First-principles data

| Formula | Space group | Theory | Result |
|---|---|---|---|
| NaSr$_5$Si$_2$Bi | Imm2 | HSE06 | calculated E$_g$ (direct) 1.05 eV; calculated band gap including spin-orbit coupling 1.01 eV |
| Cs2LiAuCl6 | C2/m | HSE06 | calculated E$_g$ (direct) 1.90 eV |
| Th$_2$CS$_2$ | P$\bar{3}$m1 | HSE06 | calculated E$_g$ (direct) 1.29 eV |
| BaMgHgAs$_2$ | P3m1 | HSE06 | calculated E$_g$ (direct) 0.19 eV |
| KSrVS$_4$ | P2$_1$ | GGA-PBE | calculated E$_g$ (direct) 1.46 eV |
| BaGaSiH | P$\bar{3}$m1 | HSE06 | calculated E$_g$ (direct) 0.37 eV |
| NaCuAl$_2$Te$_4$ | I$\bar{4}$ | HSEsol | calculated E$_g$ (direct) 2.27 eV; D$_{calc}$ 4.52 g/cm3 |
| POCl$_3$ | Pnma | HSE06 | calculated E$_g$ (direct) 6.19 eV |
| Rb$_4$BiSbCl$_{12}$ | R$\bar{3}$ | HSE06 | calculated E$_g$ (direct) 1.33 eV |
| LaHg2F7 | Immm | HSE06 | calculated E$_g$ (direct) 3.61 eV |
| Ba3In2W2O12 | P-4m2 | HSE06 | calculated E$_g$ (direct) 4.51 eV |
| LiAg(OH)2 | C2 | HSE06 | calculated E$_g$ (direct) 4.90 eV; D$_{calc}$ 3.76 g/cm3; signed distance to the hull of all other phases (positive above) 16 meV/atom |